First-principles data

## P_In near the interface of HfO2 on InP(001) with In termination, 3.6 Å into the InP from interface 1, the upper cation-terminated (001) face of InP against HfO2, at a site bonded to 4 P
HISS results
remark: one site in one model; includes a wider rearrangement of the stack; its depth differs with its charge; the same calculation in HSE06 missed its lab check
effective correlation energy U for defect charge q = +1: -0.34 eV

## bare Cu(111), reaction [CH3S]* + Hf(NMe2)4 → NMe2* + [CH3S]Hf(NMe2)3 (Hf(NMe2)4 = tetrakis(dimethylamido)hafnium) at a full inhibitor layer of methanethiol (bound by MeSH → CH3S* + ½ H2; 6.1 per nm²), 1.48 nm² cell
r2SCAN+rVV10 results
remark: an unconfirmed saddle
Bader atomic charge of the Cu atom taking part in the reaction, at the transition state: 0.23 e
Bader atomic charge of the S atom taking part in the reaction, at the transition state: -0.53 e
Bader atomic charge of the Hf atom taking part in the reaction, at the transition state: 2.37 e
Bader atomic charge of the N atom taking part in the reaction, at the transition state: -1.10 e

## α-In2Se3-structured In2S3 single layer, at +4% biaxial strain, uniform polarization reversal at fixed lattice, starting with the fourfold metal below and sixfold above, s is the path length over all atoms
r2SCAN+rVV10 results
remark: not checked against measurements
electrostatic potential offset of the upper vacuum from the lower vacuum at path coordinate s = 2.11 Å: -0.39 V
electrostatic potential offset of the upper vacuum from the lower vacuum at path coordinate s = 2.4 Å: 0.00 V

## LaCl3(10-10) surface, reaction La* + 3 Cl* + pyridine(g) → La vacancy + LaCl3(py)(g) (py = pyridine) at a top La atom (originally bonded to 8 Cl), 1.96 nm² cell
r2SCAN+rVV10 results
remark: not checked against measurements
overall reaction energy per removed atom: 3.56 eV

## pristine ruthenium (0001) substrate, Cl atom (bonded to W) of intact adsorbed WCl5, coverage 0.99 per nm²
r2SCAN on r2SCAN+rVV10 geometries results
remark: at best metastable, as a reacted form is lower
atoms-in-molecules (AIM) charge on Cl in the ground state: -0.54 e

## a-In–Ga–Zn–O with cation ratio In:Ga:Zn = 3:1:1, 14 Zn atoms, defect-free, quenched sample 4
LAK on r2SCAN geometries results
remark: such values missed their lab check; a learned potential made the glass
avg. ⁶⁷Zn QCC magnitude (C_Q, all sites): 19.8 MHz
average magnitude of C_Q(⁶⁷Zn) for the 10 Zn atoms bonded to 4 O: 20.4 MHz
average magnitude of C_Q(⁶⁷Zn) for the 4 Zn atoms bonded to 5 O: 18.2 MHz

## Ir (Fm-3m), in tension along [221], other stresses relaxed
DFT-PBEsol results
remark: past the first instability in r2SCAN
σ_true (tension, ε = 12.5%): 33.3 GPa

## gas-phase ligand exchange Pt(acac)2 + Al(CH3)3 → Pt(acac)(CH3) + Al(acac)(CH3)2, acac: acetylacetonate
PBE0-D3(BJ)//ωB97X-D3(BJ) results
remark: not checked against measurements; DFT didn't confirm the whole path; part of the path wasn't followed, so the barrier may be higher
activation enthalpy ΔH‡ at 298 K relative to separated reactants (singlet pathway): -15.7 kJ/mol

## HfO2 (polar orthorhombic Pca2₁) doped with Mg on 6.25% of the cation sublattice and charge-balanced by vacancies on 3.12% of O sites, (001) film at 0% biaxial strain, one quasi-random Hf30Mg2O62 cell, single domain, axis 1 the long one and 3 along the polarization as counted from fluorite
DFT-r2SCAN results
remark: not checked against measurements
elastic stiffness C11: 358 GPa
elastic stiffness C22: 390 GPa
elastic stiffness C33: 403 GPa
elastic stiffness C23: 130 GPa
elastic stiffness C13: 106 GPa
elastic stiffness C12: 138 GPa

## a-In–Ga–Zn–O with cation ratio In:Ga:Zn = 2:1:1, O atom (bonded to 1 In, 1 Ga and 1 Zn; 3.12 Å from the defect) at an O vacancy holding one H (charge +1; as H on metal; the missing O was bonded to 2 In and 2 Zn; nearest metals Zn at 1.8 Å, Zn at 2.0 Å, In at 2.3 Å, In at 2.6 Å and Ga at 3.4 Å)
HSE06 on r2SCAN geometries results
remark: such values missed their lab check; a learned potential made the glass
C_Q(¹⁷O): 3.66 MHz

## electron-impact ion-pair formation from gas-phase SnCl(NH2)2 yielding SnCl(NH2)⁺ and NH2⁻
CCSD(T)//ωB97X-D3(BJ) results
remark: not checked against measurements
thermochemical onset at 0 K: 9.53 eV

## 1L-GeSe in the SnS-type phase, at -2% strain along the zigzag axis with the other axis held, relaxed from a polar start
DFT-PBEsol results
remark: not checked against measurements
valence band edge E_v relative to the vacuum above the top surface: -4.071 eV
conduction band edge with respect to the vacuum level above the slab: -3.500 eV

## Ti2P (#189), r2SCAN structure
LAK + Boltzmann transport with a constant mean free path results
remark: the same calculation in r2SCAN missed its lab check
Hall carrier density at 295 K from the absolute value of the average Hall coefficient: 2.21 ×10²² cm⁻³
Hall-effect mobility at 295 K per nm of carrier mean free path: 1.31 cm2/V·s

## amorphous MoO3, OH coverage 4.1 nm⁻² (native MoOx model), reaction [C4H9S]* + MoO2Cl2 → Cl* + [C4H9S]MoO2Cl at a full inhibitor layer of butanethiol (bound by BuSH + OH* → C4H9S* + H2O; 4.1 per nm²), less one molecule per cell,, 1.46 nm² cell
optB88-vdW//r2SCAN+rVV10 results
remark: not checked against measurements; its electronic state is in doubt; one patch of a glass that a learned potential made
ΔE, separated reactants → separated products: 0.34 eV

## bare Ge(111)-(2×2) surface with adatoms, reaction Si2H6(g) → Si2H5* + H* (dissociative adsorption; Si2H5 goes to the Ge rest atom and H to the Ge adatom) at an adatom and the nearest rest atom (bare Ge and bare Ge), 1.66 nm² cell
HSE06-D3(BJ)//r2SCAN+rVV10 results
remark: r2SCAN+rVV10 missed its lab check on barriers; a lower path may exist
activation energy with respect to the adsorbed reactant: 0.79 eV
apparent barrier referenced to separated reactants: 0.24 eV
reverse reaction barrier: 1.58 eV
ΔE‡_overall, largest rise from any state to a subsequent one: 0.79 eV

## O at N's lattice site in an m-ZrO2(010) stack between TiN(001) electrodes, 4.2 Å inside the electrode from interface 1, at a site bonded to 6 Ti, 9.2×10¹³ per cm²
LAK results
remark: one site in one model; only its sign was checked against measurements
Δφ_bn (positive if EWF rises): 0.02 eV

## pristine rhodium (111) substrate, surface Rh atom (bonded to 9 Rh, and to N of the adsorbate; 0.1 Å above the adsorbate-free surface's top heavy atom) beside intact adsorbed HNMe2, coverage 1.01 per nm²
r2SCAN ΔSCF on r2SCAN+rVV10 geometries results
remark: its lab check passed, but had no case like this
rhodium 3d5/2 electron binding energy below the Fermi level after calibration against a single experimental peak: 307.18 eV
Rh 3d5/2 binding energy shift relative to the substrate peak: -0.04 eV
Rh 3d5/2 initial-state shift vs. the substrate line: -0.21 eV
Rh 3d5/2 core-level shift from the substrate line (final-state part only): 0.17 eV

## removal of a neutral NCO fragment from Si(NCO)3⁺ in vacuum to leave Si(NCO)2⁺
ωB97M-V//ωB97X-D3(BJ) results
remark: not checked against measurements
ΔE_diss(0 K): 5.14 eV

## one N atom replacing one O atom in amorphous In-Ga oxide (In:Ga atomic ratio 1:2), at an O site originally bonded to Ga at 1.88 Å, Ga at 1.91 Å, Ga at 1.95 Å, Fermi level at the conduction band minimum, against ½N2 and ½O2
HISS results
remark: a learned potential made the glass; not checked against measurements, and a related check on crystals missed; a single hole may be bound too weakly; one site in one model
formation energy of the defect in the 0 charge state: 4.45 eV

## a-In–Ga–Zn–O with cation ratio In:Ga:Zn = 2:1:2, In atom (neighbours O at 2.10, 2.10, 2.19, 2.20, 2.23 and 2.31 Å; nearest metal Ga at 3.04 Å; 4.02 Å from the defect) at an O vacancy (charge +1; the missing O was bonded to 2 Ga and 1 Zn; nearest metals Ga at 1.6 Å, Ga at 1.9 Å, Zn at 2.1 Å, Zn at 3.0 Å and In at 3.2 Å)
HSE06 on r2SCAN geometries results
remark: a learned potential made the glass; this form is never the stable one in HSE06
atomic s spin population ρ_s in the PAW sphere: 0.001 electrons
n_p↑ − n_p↓ within the atomic PAW sphere: 0.000 electrons
d-projected spin population within the atomic PAW sphere: 0.000 electrons

## gas-phase reaction Ta(OtBu)5 + H2O → Ta(OH)(OtBu)4 + tBuOH
PBE0-D3(BJ) results
remark: not checked against measurements; the saddle lies below the separated products; the reactants first form a complex; the barrier from the reactants' complex may be much higher
single-step enthalpy of the transition state relative to separated reactants at 298 K: -23.0 kJ/mol
ΔS‡ (298 K, 1 bar), one step, relative to separated reactants: -169 J/(mol K)

## monoclinic HfO2 (P21/c), Nb on Hf's site, net spin 1 μB at charge 0 and 2 μB at charge -1
DFT-r2SCAN results
remark: from an extrapolated curve; such barriers missed their lab check, and real ones can be far lower
electron capture barrier E_b (classical, CCD, initial charge state q = 0): 0.00 eV

## gas-phase dissociative electron attachment e⁻ + HNsBu2 → CH3CH2CHNHCH(CH3)CH2CH3⁻ + CH3, parent molecule: di-sec-butylamine
B2GP-PLYP-D3(BJ)//ωB97X-D3(BJ) results
remark: not checked against measurements
thermochemical onset at 0 K: 3.63 eV

## non-crystalline La2Si2O7, reaction La-O + H2O → La-OH + H-O of one molecule with one La-O bond, at one 2.64 Å bond picked as typical, with the attacked La bonded to 8 O, and the leaving O to 1 Si and 3 La at angles of 94°, 98° and 113° to the bond
PBE0-D3(BJ) on r2SCAN+rVV10 geometries results
remark: the same calculation in r2SCAN+rVV10 missed its lab check on reaction energies; a learned potential made the glass; other bonds change too; the search is unsure in glasses with a metal; the attacked bond doesn't fully break
reaction energy relative to the gas-phase molecule and the pristine glass (negative = exothermic): -0.23 eV